Computed values

When ZnTa$_{2}$C (P6$_{3}$/mmc) is calculated with r2SCAN, the enthalpy of formation is -0.45 eV atom⁻¹.
We ran r2SCAN on Ti2O3F (Amm2) and found that its enthalpy of formation is -3.35 eV atom⁻¹.